DFT results

Within r2SCAN, cubic HfTaMnFe (F4̄3m) is found to have a total DOS at the Fermi energy calculated with SOC of 0.13 per eV per atom and a cohesive energy E_c including the spin-orbit interaction of 5.43 eV per atom.
Within r2SCAN, rhombohedral Rb₂Al(IO₃)₆ (R3̄) is found to have a 2p-projected electron count per O site in the occupied bands of 4.9 and a centroid of the occupied O 2p PDOS (E_F = 0) of -2.26 eV.
Within r2SCAN+rVV10, monoclinic Rb₃La₂NdTe₆ (C2/m) (remark: 4f levels left out) is found to have a ΔE_hull of 0.0 meV per atom and a mass per unit volume of 5.01 g/cc.
Within r2SCAN, MgPdZn11 (C2/m) is found to have a magnitude of the Pd quadrupole coupling constant of 49.7 MHz and a position of the highest-frequency peak in the palladium NQR spectrum of 14.6 MHz.
Ca2MnZrO6 (P21/c) was studied in r2SCAN+U, where its paramagnetic Curie–Weiss temperature equals -37 K.
Within HSE06, monoclinic PdNpCl₆ (C2/m) is found to have a calculated band gap E_g of 2.57 eV.
Within r2SCAN, Pd14CuBi (Amm2) is found to have a 6p-projected electron count per Bi site in the occupied bands of 3.0 and a centroid of the occupied Bi 6p PDOS (E_F = 0) of -4.80 eV.
cubic Fr₂CdFe(CN)₆ (Fm3̄m) was studied in r2SCAN, where its CBM effective mass equals 0.63 m0.
tetragonal MnCoZn (I4mm) was studied in r2SCAN, where its log-log slope of magnetic moment versus volume equals 0.65 and its bulk modulus B equals 127 GPa.
Within r2SCAN, tetragonal Sr₂PdZn₄Ge₃ (P4̄m2) is found to have a CIELAB lightness L* of 77, a color coordinate a* of 1, a CIELAB b* of -5 and a colour coordinate C* (CIELAB) of 5.
Within r2SCAN, YZrCo6B4 (Pmmm) is found to have a mean Bader charge on yttrium atoms of 1.62 e, a mean Bader charge on zirconium atoms of 1.65 e, a mean Bader charge on cobalt atoms of -0.22 e and a mean Bader charge on boron atoms of -0.48 e.
Within r2SCAN+rVV10, trigonal Cs₂CeScSe₄ (P3̄m1) is found to have a principal component of the electric field gradient at the cesium site of -15.5 ×10²¹ V/m², a cesium electric field gradient (EFG) asymmetry parameter of 0.00, a magnitude of the Cs quadrupole coupling constant of 1.28 MHz, a position of the highest-frequency peak in the cesium NQR spectrum of 0.275 MHz, a principal component of the electric field gradient at the scandium site of 1.22 ×10²¹ V/m² and a scandium electric field gradient (EFG) asymmetry parameter of 0.00.
Within r2SCAN+rVV10, Ba2Cd2As3 (C2/m) is found to have a hole effective mass along b of 0.19 m0, an effective hole mass along a direction tilted 4° from the normal to the a–b plane of 0.58 m0 and a valence-band hole effective mass at an angle of 4° to a of 6.4 m0.
MnNi4Pt (F-43m) was studied in r2SCAN, where its spectral position of the reflectivity minimum equals 520 nm and its R at the reflectance dip equals 55 %.
tetragonal Ba₃ScZn₄ (P4/mmm) was studied in r2SCAN, where its imaginary part of the interband dielectric function at 3 eV equals 7.1 and its imaginary part of the interband dielectric function at 5 eV equals 4.4.
Within r2SCAN, monoclinic YPt₈Sb₂ (C2/m) is found to have a first-neighbor distance r(Pt–Sb) of 2.53 Å and a first-neighbor distance r(Y–Pt) of 3.04 Å.